Computed values

Formula, Space group, Case, Theory, Remark, Net spin on the atom (in its Voronoi cell) [electrons]
gallium phosphide, -, "defect pair of a sulfur substitutional on phosphorus and a missing gallium atom, charge -1, spin 1/2, about Cs symmetry, nucleus: P with 4 Ga at 2.36 to 2.38 Å, 3.95 Å from the atom with the most spin, mean of 2 alike", DD-PBE0 on HSE06 geometries, -, 0.024
diamond cubic Si, Fd-3m, "Au on Si's site next to In on Si's site, charge 0, spin 1, about C3v symmetry, nucleus: Si with 4 Si at 2.34 to 2.36 Å, 3.93 Å from the atom with the most spin, mean of 6 alike", PBEsol on HSE06 geometries, the ground state is unsure, 0.034
4H-silicon carbide, -, "defect pair of a magnesium substitutional on silicon and antisite silicon on the carbon sublattice, 4H polytype, charge -1, spin 1/2, on the quasi-cubic site of C and the quasi-cubic site of Si, about C3v symmetry, nucleus: Si with 4 C at 1.90 to 1.91 Å, 3.26 Å from the atom with the most spin", DD-PBE0 on HSE06 geometries, -, 0.006
α-alumina, -, "defect pair of a hafnium substitutional on aluminum and a silicon substitutional on aluminum, charge +1, spin 1/2, about C3 symmetry, nucleus: Si with 3 O at 1.68 Å, part of the defect and with the most spin", DD-PBE0 on HSE06 geometries, this charge is never the stable one, 0.429